At the HSE03 level, ScTeSe in P1 shows a DOS near EF (about ±0.4 eV) of 0.293 states/eV per atom and an excess enthalpy over a mechanical mixture of Immm ScTe₂ and Immm ScSe₂ of 29.96 meV atom⁻¹.
At the GGA-PBEsol level, Al₃Cu₂CoCa₃Sr₃ in Cm (pressurized to 1 GPa) shows a DOS near EF (about ±0.4 eV) of 0.870 states/eV per atom.
At the HSE level, InNaBa₂ in Immm shows a DOS near EF (about ±0.4 eV) of 0.802 states/eV per atom.
At the optB88-vdW level, 1T-VS2 in P-3m1 shows a DOS near EF (about ±0.4 eV) of 0.654 states/eV per atom, a near-EF spin polarization of 12.53 % and a largest on-site spin moment of 0.593 μ_B.
At the HSE level, HgCd₃Sb₄As₄ in R3m (under biaxial strain of +1.5% in the (0001) plane) shows a DOS near EF (about ±0.4 eV) of 0.339 states/eV per atom and an average in-plane stress (tensile positive) of 0.961 GPa.
At the PBEsol+SOC level, antiperovskite InCo₃N shows a DOS near EF (about ±0.4 eV) of 0.823 states/eV per atom, a largest on-site spin moment of 0.887 μ_B and a largest orbital moment magnitude on any atom of 0.043 μ_B.
At the SOGGA11 level, ZnNiSc₂ in Cmmm shows a DOS near EF (about ±0.4 eV) of 0.750 states/eV per atom.
According to GGA-PBEsol, NiCu₂Co in C2/m has a DOS near EF (about ±0.4 eV) of 0.975 states/eV per atom, a near-EF spin polarization of -49.21 %, a highest Γ-point phonon frequency of the simulation cell of 297.1 cm-1, a largest on-site spin moment of 1.601 μ_B and an excess enthalpy over a mechanical mixture of R3̄m CoNi₃ and R3̄m CoCu₃ of 28.87 meV atom⁻¹.